Calculated properties

Formula	Symmetry	System	Functional	Remark	Result
trigonal Ge2Si3C3Sn2	#156	(0001) plane strained biaxially by +1.5%	rev-vdW-DF2	-	D(E) averaged from about 0.2 eV below to about 0.2 eV above EF 0.167 states/eV per atom; E(ε) − E(0) 4.912 meV per atom; average in-plane stress (tensile positive) 3.239 GPa
cubic PtAu	#221	-	LDA	-	D(E) averaged from about 0.2 eV below to about 0.2 eV above EF 0.733 states/eV per atom; average Fermi velocity 4.695 10⁵ m/s; energy relative to the CuPt-type phase 99.70 meV per atom
tetragonal TiVMnFe	#99	at 5 GPa	LAK	doubtful: the average over energy may be far from the value at the Fermi level itself, and can even change the other way	D(E) averaged from about 0.2 eV below to about 0.2 eV above EF 0.201 states/eV per atom
tetragonal Mn2CoNi	#123	+1.2% [100]/[001] shear strain	GGA-PBEsol	-	D(E) averaged from about 0.2 eV below to about 0.2 eV above EF 0.860 states/eV per atom; average Fermi velocity 2.555 10⁵ m/s; near-EF spin polarization 40.36 %; largest single-site spin moment (m_max) 3.173 μB; E(ε) − E(0) 0.575 meV per atom; σ_shear 1.363 GPa
rhombohedral ordered Si0.5Sn0.5	#166	-	WC	-	D(E) averaged from about 0.2 eV below to about 0.2 eV above EF 0.240 states/eV per atom
orthorhombic VTa	#65	-	GGA-PBE	-	D(E) averaged from about 0.2 eV below to about 0.2 eV above EF 1.719 states/eV per atom; average Fermi velocity 3.858 10⁵ m/s
α-WP2	-	-	GGA-PBEsol	-	D(E) averaged from about 0.2 eV below to about 0.2 eV above EF 0.274 states/eV per atom
tetragonal MgIn	#123	(110) plane strained biaxially by -1%	AM05	-	D(E) averaged from about 0.2 eV below to about 0.2 eV above EF 0.387 states/eV per atom; average Fermi velocity 13.14 10⁵ m/s; E(ε) − E(0) 1.510 meV per atom; average in-plane stress (tensile positive) -1.012 GPa